Si nitride Si-N bond cleavage by F⁻ (SiF3-NH2 cluster, water as solvent), 1 M etchant, 3 more waters treated explicitly, associative channel; r2SCAN-D4/SMD//B3LYP-D4 (remark: this method missed its lab check); complexation free energy at 25 °C (reactant complex minus separated reactants): 33.4 kJ mol⁻¹; free energy of intermediate 1 (adduct) at 25 °C with respect to the separated reactants: -29.2 kJ mol⁻¹; ΔG‡(TS2) with respect to the separated reactants for Si–O bond formation at 25 °C: 8.4 kJ mol⁻¹; G_rel of intermediate 2 (adduct, 25 °C, reference: reactants at infinite separation): 4.0 kJ mol⁻¹; free energy of adduct intermediate IM3 with respect to the isolated reactants at 25 °C: -76.5 kJ mol⁻¹; G(TS4) − G(separated reactants) for Si-N cleavage at 25 °C: -38.4 kJ mol⁻¹